DFT results

| Crystal | Symmetry | Case | Theory | Result |
|---|---|---|---|---|
| Cu2F8Zr(013) surface | I222, No. 23 | top layer F, then F and F | r2SCAN | magnetization integrated within the sphere around each topmost Cu atom 0.76 μ_B |
| Cr5Se8(20-1) surface | C2/m, No. 12 | top layer a half layer of Cr, then 3 Se | r2SCAN | magnetization integrated within the sphere around each topmost Cr atom 3.31 μ_B |
| stannite CFTS(101) surface | - | top layer a half layer of Sn, then S | r2SCAN | magnetization integrated within the sphere around each topmost Fe atom 3.42 μ_B |
| CuEu2O14S2Te2(001) surface | P-1, No. 2 | top layer Eu, then O | r2SCAN | magnetization integrated within the sphere around each topmost Eu atom 6.06 μ_B; magnetization integrated within the sphere around each topmost Cu atom 0.56 μ_B |
| Ba6PtRu2O12Cl2 | P-3m1 | (01-11) surface, ending in O over Ba and BaO2Cl | r2SCAN | magnetization integrated within the sphere around each topmost Ru atom 1.35 μ_B |
| HfCrC | P-62m | (10-10) surface, ending in Hf over C | r2SCAN | magnetization integrated within the sphere around each topmost Cr atom 2.71 μ_B |
| MgFeIr4Ga2 | P4/mmm | (001) surface, ending in half a plane of MgGa over 2 Ir | r2SCAN | magnetization integrated within the sphere around each topmost Fe atom 3.35 μ_B |
| Cu2V2O7 | P-1 | (1-10) surface, ending in Cu2O over 3 O | r2SCAN | magnetization integrated within the sphere around each topmost Cu atom 0.61 μ_B |